Simulation summary

## YLaTe6, ultrathin sheet
GGA-PBEsol results
density of states within about 0.4 eV of the Fermi level: 0.262 states/eV per atom

## WTaSi4 (C2/m, monoclinic)
optB88-vdW results
density of states within about 0.4 eV of the Fermi level: 0.246 states/eV per atom

## SiGe5C4 (Cm, monoclinic)
GGA-PBEsol results
density of states within about 0.4 eV of the Fermi level: 0.202 states/eV per atom

## AgHfGe (I4/mmm, tetragonal), Ag_Ge (q = 0) center, 30-atom cell
GGA-PBEsol results
density of states within about 0.4 eV of the Fermi level: 0.363 states/eV per atom

## CSi3 (P3m1, trigonal), C_i (q = 0) center, 36-atom cell
GGA-PBEsol results
density of states within about 0.4 eV of the Fermi level: 0.229 states/eV per atom

## Cr3MoB4 (Amm2, orthorhombic)
r²SCAN results
density of states within about 0.4 eV of the Fermi level: 0.569 states/eV per atom

## MgCu2ZrC2 (P4/mmm), N substituting for C, 25% N
GGA-PBE results
density of states within about 0.4 eV of the Fermi level: 0.419 states/eV per atom

## Pd2SrGe2 (I4/mmm, tetragonal)
optB88-vdW results
density of states within about 0.4 eV of the Fermi level: 0.546 states/eV per atom

## Ti2Hf3N5 (C2/m, monoclinic)
GGA-PBE results
density of states within about 0.4 eV of the Fermi level: 0.390 states/eV per atom

## Al6MoTi (C2/m, monoclinic), O_i (q = 0) center, 24-atom cell
RPBE+U results
density of states within about 0.4 eV of the Fermi level: 0.291 states/eV per atom

## A15 V3Si, Va_V (q = 0) center, 32-atom cell
GGA-PBEsol results
remark: doubtful
density of states within about 0.4 eV of the Fermi level: 1.069 states/eV per atom

## 1T-IrTe2
GGA-PBE results
density of states within about 0.4 eV of the Fermi level: 0.540 states/eV per atom